DFT-HSE06 predicts that neutral antisite sulfur on the selenium sublattice in a sheet of NbWS3Se (36 atoms per supercell) has a DOS near EF (about ±0.4 eV) of 0.288 states/eV per atom. r2SCAN+rVV10 predicts that Ti5V3C2N2(010) (Cm, No. 8) (film 6.8 angstroms in thickness) has a surface energy per unit area of 2.71 J m⁻². HSE03 gives the (10-10) surface plane of ScCo2 intermetallic (P63/mmc, No. 194) (film 8.2 angstroms in thickness) a calculated band gap Eg of 0.00 eV. Experimentally, bulk ScCo2 (MgCu2 type, Fd-3m) has a band gap of 0 eV (a metal, no gap). DFT-r2SCAN predicts that a neutral V vacancy in VW2CN2 (P-6m2) (24-atom cell, from the pure elements) has a defect formation energy of 2.68 eV. DFT-r2SCAN gives Ge9Si7 (Cm) an a of 13.04 Å, a lattice parameter b of 3.935 Å and a c lattice constant of 13.62 Å. DFT-HSE06 gives ordered In0.5Ga0.5P(11-20) (R-3m, No. 166) (film 4.0 angstroms in thickness) a mean nearest-neighbor separation of 2.296 Å, a height difference between the highest and lowest nuclei in the film of 2.892 Å and a minimum atomic pair distance r_min of 2.195 Å. EV93 gives Bi3Sb5O4S8 (Imm2) (remark: doubtful: the gap is so narrow that the bands may be inverted) an electron band mass of 0.22 m_e. r2SCAN+rVV10 predicts that a neutral interstitial hydrogen atom in In5Al2PAs6 (Imm2, No. 44) (28-atom supercell, elemental reference states) (remark: doubtful: it includes the strain energy of another functional's geometry) has a defect formation energy of 1.92 eV. DFT-PBEsol predicts that manganese at the platinum position (next to 8 Al, 2 Cu and 1 Pt) in Pt2NiCuAl6 intermetallic (Cm, No. 8) (substituted fraction x = 1/6) has a substitutional energy of 2.39 eV. DFT-r2SCAN gives the (110) surface plane of La5AgIn4 intermetallic (P4/mmm, No. 123) (film 10.4 angstroms in thickness) a DOS near EF (about ±0.2 eV) of 0.860 states/eV per atom. BLYP gives the neutral zinc self-interstitial in SrMg4AgZn2 intermetallic (R-3m, No. 166) (32 atoms per supercell) a DOS near EF (about ±0.4 eV) of 0.425 states/eV per atom. BEEF-vdW gives Sr2Ir2GaGe (strontium iridium gallium germanide) (P4mm, No. 99) a DOS near EF (about ±0.4 eV) of 0.502 states/eV per atom. DFT-r2SCAN gives the (100) surface of VRh2 (Pnma) (10.3 Å film) a surface energy per unit area of 2.70 J m⁻². DFT-PBEsol gives neutral antisite antimony on the cobalt sublattice (4-fold site) in MgCo6SbAs3 (P-6m2, No. 187) (33 atoms per supercell) a DOS near EF (about ±0.4 eV) of 0.713 states/eV per atom, a net spin magnetisation per cell of 0.000 μB, a highest spin magnetic moment among all atomic sites of 0.000 μB and a spin polarization near the Fermi level of -5.56 %. PET-OMAD-S (machine-learned potential) gives titanium at the niobium position in Cr3Si-type triniobium aluminide (substituted fraction x = 1/24) a substitutional energy of -0.10 eV. DFT-PBEsol predicts that Nb6CS7 (P1, No. 1) (intermediate pair) (remark: doubtful) has a defect pairing energy (negative when pairing is favourable) of 0.017 eV.